Simulation summary

At the r2SCAN+rVV10 level, a short-circuited SrRuO₃/BaTiO₃/SrRuO₃ (001) capacitor with a tetragonal P4mm film and SrO-terminated electrodes (17 cation planes thick, ending in TiO2, at -2.2% biaxial strain, cubic perovskite SrRuO3 strained to fit the film, abrupt single-domain model, at the interface that the polarization points away from) (remark: not checked against measurements) shows a number of contacts from film Ti to electrode Sr, normalized by interface area of 26.6 per nm², a smallest interatomic separation between film-side Ti and electrode-side Sr of 3.37 Å, an interatomic distance averaged over Ti(film)···Sr(electrode) contacts of 3.37 Å, a number of contacts from film Ba to electrode Sr, normalized by interface area of 6.6 per nm², a smallest interatomic separation between film-side Ba and electrode-side Sr of 3.97 Å and an interatomic distance averaged over Ba(film)···Sr(electrode) contacts of 3.97 Å.